LAK on r2SCAN geometries predicts that an O atom (bonded to 2 In and 1 Ga; 3.57 Å from the defect) at an O vacancy holding two H (charge +2; as one H on metal and a hydroxyl; the missing O was bonded to 2 In and 1 Ga; nearest metals Ga at 1.9 Å, In at 2.0 Å, In at 2.3 Å, Ga at 3.3 Å and Zn at 3.6 Å) in amorphous InGaZnO4 (cooled at 3 K/ps) (remark: such values missed their lab check; a learned potential made the glass) has a quadrupole coupling C_Q of ¹⁷O of 3.80 MHz.